{"compound": "clean cubic TaN(100) in a distorted geometry", "system": "N atom (bonded to C and W, and to Ta of the surface) of intact adsorbed W(NtBu)2(NMe2)2, at a coverage of 0.65/nm²", "method": "PBEsol ΔSCF on r2SCAN+rVV10 geometries", "remark": "its lab check passed, but had no case like this; the thin slab distorts; the surface is metastable, as it has a lower form; the slab is probably too thin, so it may be 0.4 eV off; at best metastable, as a reacted form is lower; a bond of the surface opens", "N 1s core-level binding energy (CLBE, Fermi-level reference, aligned to one measured peak) [eV]": 397.83, "binding energy offset of the nitrogen 1s photoemission peak from the substrate's own peak [eV]": -0.80}
{"compound": "monoclinic HfO2(-111) hydroxylated to 2.3 bridged and 2.3 terminal OH groups/nm²", "system": "N atom (in C12H29N3Ta; bonded to C and Ta, and to Hf of the surface) of the adsorbed product of the step O-H* + Ta(NtBu)(NEt2)3 → O-Ta(NtBu)(NEt2)2* + HNEt2, at a coverage of 0.76/nm²", "method": "r2SCAN ΔSCF on r2SCAN+rVV10 geometries", "remark": "its lab check passed, but had no case like this; the product may have lower forms", "N 1s binding energy (referenced to the vacuum level of the adsorbate-free surface, calibrated to one measured line) [eV]": 401.45}
{"compound": "bare Cu(111)", "system": "N atom (bonded to 3 C and Al) of intact adsorbed AlH3(NMe3), coverage 1.14 per nm²", "method": "r2SCAN ΔSCF on r2SCAN+rVV10 geometries", "remark": "its lab check passed, but had no case like this; at best metastable, as a reacted form is lower; the hole is probably overscreened in this small cell", "N 1s core-level binding energy (CLBE, Fermi-level reference, aligned to one measured peak) [eV]": 401.43}
{"compound": "bare Al(111) slab", "system": "N atom (bonded to 2 C and Zr) of intact adsorbed ZrCp(NMe2)3, at a coverage of 0.91/nm²", "method": "r2SCAN ΔSCF on r2SCAN+rVV10 geometries", "remark": "its lab check passed, but had no case like this; partly dissociated, with a bond stretched by over 18%; the hole is probably overscreened in this small cell; a charge-transfer final state, so the main line may lie higher", "N 1s core-level binding energy (CLBE, Fermi-level reference, aligned to one measured peak) [eV]": 398.31}
{"compound": "bare GaAs(110)", "system": "N atom (bonded to 2 C and Hf; one of 2 alike) of intact adsorbed HfCp(NMe2)3, coverage 0.74 per nm²", "method": "PBEsol ΔSCF on r2SCAN+rVV10 geometries", "remark": "its lab check passed, but had no case like this", "N 1s binding energy (referenced to the vacuum level of the adsorbate-free surface, calibrated to one measured line) [eV]": 403.32}
{"compound": "bare β-Si3N4(10-10)", "system": "surface N atom (bonded to 3 Si, and to Hf of the adsorbate; 0.3 Å above the adsorbate-free surface's top heavy atom) beside intact adsorbed Hf(NMe2)4, coverage 0.76 per nm²", "method": "r2SCAN ΔSCF on r2SCAN+rVV10 geometries", "remark": "its lab check passed, but had no case like this; at best metastable, as a reacted form is lower; a bond of the surface opens", "N 1s binding energy (referenced to the vacuum level of the adsorbate-free surface, calibrated to one measured line) [eV]": 404.18, "binding energy offset of the nitrogen 1s photoemission peak from the substrate's own peak [eV]": 0.67, "initial-state contribution to the N 1s core-level shift relative to the substrate peak [eV]": 0.86, "final-state contribution to the N 1s core-level shift relative to the substrate peak [eV]": -0.19}
{"compound": "a-Al2O3 functionalized with OH at 7.2 groups/nm²", "system": "N atom (in a molecule with no bond to the surface; bonded to 2 C and Si; accepting an H bond from O) of intact adsorbed SiMe3(NEt2), at a coverage of 0.90/nm²", "method": "HSE06 ΔSCF on r2SCAN+rVV10 geometries", "remark": "its lab check passed, but had no case like this; one small patch, and a learned potential made the glass; the surface is metastable, as it has a lower form", "N 1s binding energy (referenced to the vacuum level of the adsorbate-free surface, calibrated to one measured line) [eV]": 403.65}
{"compound": "bare Ir(111) slab", "system": "N atom (bonded to C and W, and to Ir of the surface) of intact adsorbed W(NtBu)2(NMe2)2, at a coverage of 0.63/nm²", "method": "RPBE ΔSCF on r2SCAN+rVV10 geometries", "remark": "its lab check passed, but had no case like this", "N 1s core-level binding energy (CLBE, Fermi-level reference, aligned to one measured peak) [eV]": 397.51}
{"compound": "amorphous HfO2 on amorphous In3GaZn2O8", "system": "added N atom (bonded to 1 O at 1.52 Å, 1 Zn at 2.01 Å and 2 Hf at 2.12 to 2.14 Å; 0.2 Å into the amorphous HfO2 from the interface) at an O vacancy with added NH (charge +2; 0.4 Å into the amorphous In3GaZn2O8 from the interface) in a stack", "method": "PBEsol ΔSCF on HSE06 geometries", "remark": "atoms' shifts narrowly missed their lab check; one small model of the interface; includes a wider rearrangement of the stack; the passivant doesn't stay bonded at the defect; a lower structure may be missing", "core-level N 1s binding energy (on a scale that puts the mean O 1s line of the amorphous HfO2 at 531 eV, calibrated to one measured line of each element) [eV]": 399.14}
{"compound": "α-cristobalite SiO2 (101) with silanol number αOH = 4.9 nm⁻² (single silanols)", "system": "N atom (in C6H16HfN2O; bonded to 2 C and Hf; N-C 1.45 Å, N-Hf 2.05 Å) of the adsorbed product of the step O-Hf(NEtMe)3* + O → O-HfO(NEtMe)2* + NEtMe (earlier: Hf(NEtMe)4 binds at O-H and loses NEtMe as HNEtMe), at a coverage of 0.61/nm²", "method": "r2SCAN ΔSCF on r2SCAN+rVV10 geometries", "remark": "its lab check passed, but had no case like this; the product may have lower forms", "N 1s binding energy (referenced to the vacuum level of the adsorbate-free surface, calibrated to one measured line) [eV]": 403.54}
{"compound": "pristine GaN(10-10)", "system": "surface N atom (bonded to 3 Ga, and to Si of the adsorbate; 0.1 Å above the adsorbate-free surface's top heavy atom; one of 2 alike) beside reacted Si2Cl6 (split into Cl4Si2 (on Ga and N) and 2 × Cl (on Ga)), at a coverage of 1.01/nm²", "method": "PBEsol ΔSCF on r2SCAN+rVV10 geometries", "remark": "its lab check passed, but had no case like this; other products may be lower", "N 1s binding energy (referenced to the vacuum level of the adsorbate-free surface, calibrated to one measured line) [eV]": 403.05, "binding energy offset of the nitrogen 1s photoemission peak from the substrate's own peak [eV]": 0.97}
{"compound": "AlN (10-10) face with all top aluminum sites singly occupied by NH2 and all top nitrogen sites singly occupied by hydrogen", "system": "surface N atom (bonded to 2 H and Al, and to Sn of the adsorbate; donating an H bond to N; level with the adsorbate-free surface's top heavy atom) beside the adsorbed product of the step N-H* + Sn(NMe2)4 → N-Sn(NMe2)3* + HNMe2, at a coverage of 1.08/nm²", "method": "r2SCAN ΔSCF on r2SCAN+rVV10 geometries", "remark": "its lab check passed, but had no case like this; the product may have lower forms", "N 1s binding energy (referenced to the vacuum level of the adsorbate-free surface, calibrated to one measured line) [eV]": 402.11, "binding energy offset of the nitrogen 1s photoemission peak from the substrate's own peak [eV]": 1.24, "initial-state contribution to the N 1s core-level shift relative to the substrate peak [eV]": 0.60, "final-state contribution to the N 1s core-level shift relative to the substrate peak [eV]": 0.64}
{"compound": "(010)-oriented monoclinic HfO2 between two (001)-oriented TiN electrodes with O added at an areal density of 3.7 nm⁻²", "system": "N atom (bonded to 5 Ti at 2.04 to 2.11 Å; 2.2 Å from the defect's centre; 4.2 Å into the electrode from the electrode's other outer plane) at a Ti vacancy (4.2 Å into the electrode from the electrode's outer plane) in a stack", "method": "PBEsol ΔSCF on r2SCAN geometries", "remark": "atoms' shifts narrowly missed their lab check; one small model of the interface", "N 1s XPS peak position in binding energy (EF = 0, calibrated to one measured peak) [eV]": 396.83, "EB(N 1s) − mean EB(N 1s, defect-free electrode interior) [eV]": -0.55, "N 1s initial-state shift with respect to the average binding energy in the electrode interior of the defect-free stack [eV]": -0.52, "final-state contribution to the N 1s core-level shift relative to the mean line inside the electrode without the defect [eV]": -0.03}
{"compound": "hydroxylated anatase TiO2(001), with 4.7 terminal OH per nm²", "system": "N atom (bonded to 2 N, and to Ti of the surface) of intact adsorbed benzotriazole, coverage 0.78 per nm²", "method": "PBEsol ΔSCF on r2SCAN+rVV10 geometries", "remark": "its lab check passed, but had no case like this; the real surface's full reconstruction is left out", "N 1s binding energy (referenced to the vacuum level of the adsorbate-free surface, calibrated to one measured line) [eV]": 406.44}
{"compound": "bare Ru(0001) slab", "system": "N atom (bonded to 2 C and Zr) of intact adsorbed ZrCp(NMe2)3, at a coverage of 0.99/nm²", "method": "RPBE ΔSCF on r2SCAN+rVV10 geometries", "remark": "its lab check passed, but had no case like this; partly dissociated, with a bond stretched by over 18%; the hole is probably overscreened in this small cell; a charge-transfer final state, so the main line may lie higher", "N 1s core-level binding energy (CLBE, Fermi-level reference, aligned to one measured peak) [eV]": 398.01}
{"compound": "bare TiN(100)", "system": "N atom (in C9H24N3Zr; bonded to 2 C and Zr, and to Ti of the surface; one of 2 alike) of the adsorbed product of the step Zr(NEtMe)4 → Zr(NEtMe)3* + NEtMe*, coverage 0.86 per nm²", "method": "r2SCAN ΔSCF on r2SCAN+rVV10 geometries", "remark": "its lab check passed, but had no case like this; the product may have lower forms; the hole is probably overscreened in this small cell", "N 1s core-level binding energy (CLBE, Fermi-level reference, aligned to one measured peak) [eV]": 399.08, "binding energy offset of the nitrogen 1s photoemission peak from the substrate's own peak [eV]": 1.86, "final-state contribution to the N 1s core-level shift relative to the substrate peak [eV]": 1.04}
{"compound": "ZrO2(-111) (monoclinic, hydroxylated, bridging OH at 4.5 nm⁻²)", "system": "N atom (bonded to 2 C and Zr; one of 2 alike) of intact adsorbed Zr(NMe2)4, at a coverage of 0.75/nm²", "method": "HSE06 ΔSCF on r2SCAN+rVV10 geometries", "remark": "its lab check passed, but had no case like this; a bond of the surface opens", "N 1s binding energy (referenced to the vacuum level of the adsorbate-free surface, calibrated to one measured line) [eV]": 402.28}